Simulation summary

| Crystal | Symmetry | Theory | Remark | Bulk modulus [GPa] |
|---|---|---|---|---|
| Mg3VO4 | Cmmm, orthorhombic | PET-OMat-S (machine-learned potential) | not the ground state | 149 |